[r²SCAN] AlGeMo (P3₂12, No. 153): real part of the dielectric function at 633 nm = 14, optical dielectric constant (imaginary part, 633 nm) = 16
[r2SCAN+U+rVV10] Ag₂Cl₈KMn (P1̄, No. 2): occupation n_3p per Cl atom = 5.5, mean energy of the filled chlorine 3p states measured from the valence band edge = -2.34 eV
[r²SCAN] CoCr₂Ni₆ (Fmmm, No. 69): N(E_F) = 1.02 per eV per atom
[r2SCAN+rVV10 shifted to the HSE06 gap] IPb₂S₄U (C2/m, No. 12): static refractive index n(0) = 2.79, optical permittivity ε_opt = 7.79, real part of the complex refractive index at 589 nm = 3.17, Δn(λ → ∞) = 0.473, birefringence at 589 nm = 0.587, optical absorption edge at 1 μm⁻¹ (direct transitions only) = 1.97 eV
[r2SCAN+rVV10] BClF₄Hg (C2/m, No. 12): V/N = 16 Å^3/atom
[r2SCAN+rVV10] Ca₃Sb₃Yb (Cc, No. 9): electronic density of states N(E_F) with SO coupling = 0.90 per eV per atom
[r²SCAN] InMg₃Pd₂ (P4/mmm, No. 123): ħω_p (intraband, unscreened) = 6.90 eV, minimum principal-axis bare plasma energy ħω_p,min = 6.82 eV, lowest plasmon frequency = 9.26 eV, −ε′/ε″ (633 nm) = 1.4, solar absorptance of an opaque sample = 22 %, T_lum (film thickness 10 nm) = 27 %
[r²SCAN] SrPdAlSi2 (I-4m2): formation enthalpy = -0.6 eV per atom
[HSE] CsSeH (P21/m): computed band gap = 3.4 eV
[r²SCAN] Np2Co2In (P4/mbm): Np 6d PDOS at E_F (states/eV/Np atom) = 0.36, Np 5f PDOS at E_F (states/eV/Np atom) = 1.13, Co 3d PDOS at E_F (states/eV/Co atom) = 0.69, In 5s PDOS at E_F (states/eV/In atom) = 0.020, In 5p PDOS at E_F (states/eV/In atom) = 0.33
[r²SCAN] V3CSb (Cmcm): closest V–C contact distance = 2.01 Å, closest V–Sb contact distance = 2.75 Å
[r²SCAN] ErZnAsO (P4/nmm) (remark: 4f levels left out): ΔE_hull = 0.0 meV per atom, density = 8.01 g/cc